Calculated properties

With RPBE-D3(0) on r2SCAN+rVV10 geometries, we obtain for one HCl molecule on free-standing graphene with a six-atom hole (one ring) whose 6 rim atoms each carry one H (remark: r2SCAN+rVV10 missed its lab check on the few such cases measured; partly strain, at r2SCAN+rVV10's lattice constant) a ΔETS for permeation (vs. free gas) of 2.14 eV and a translocation barrier measured from the physisorption minimum of 2.41 eV. Calculations on the O2 + holey h-BN system (one molecule on a free-standing single layer, six atoms of one ring removed, 6 rim atoms bearing one H apiece) with RPBE-D3(0) on r2SCAN+rVV10 geometries (remark: r2SCAN+rVV10 missed its lab check on the few such cases measured; the molecule can also react with the sheet; partly strain, at r2SCAN+rVV10's lattice constant) yield a ΔETS for permeation (vs. free gas) of 0.87 eV and a translocation barrier measured from the physisorption minimum of 0.97 eV. Calculations on one O2 molecule on free-standing monolayer 1H-WS2 with two S vacancies, one in each face and as close as they can be with rev-vdW-DF2 on r2SCAN+rVV10 geometries (remark: r2SCAN+rVV10 missed its lab check on the few such cases measured; one such state, which may not be the lowest) yield an energy relative to the free gas (dissociated and chemisorbed) of -8.81 eV. Calculations on one He atom on free-standing graphene with a divacancy whose 4 rim atoms are replaced by O with r2SCAN+rVV10 (remark: r2SCAN+rVV10 missed its lab check on the few such cases measured) yield a ΔETS for permeation (vs. free gas) of 1.29 eV, a physical adsorption energy (negative = energetically favorable) of -0.020 eV and a translocation barrier measured from the physisorption minimum of 1.31 eV. Calculations on one Ne atom on free-standing monolayer h-BN with a triangular nine-atom hole (six B and three N) whose 9 rim atoms each carry one H with r2SCAN+rVV10 (remark: r2SCAN+rVV10 missed its lab check on the few such cases measured; only a gas that has settled in a well meets a barrier) yield a ΔETS for permeation (vs. free gas) of -0.038 eV.